Simulation summary

Re$_4$STe$_7$ (Cm, no. 8) / r²SCAN (remark: doubtful: it includes the strain energy of another functional's geometry) / ΔH$_{f}$: 0.0 eV/atom
TaNbTiVO8 (Cm) / r²SCAN (remark: doubtful: it includes the strain energy of another functional's geometry) / ΔH$_{f}$: -2.9 eV/atom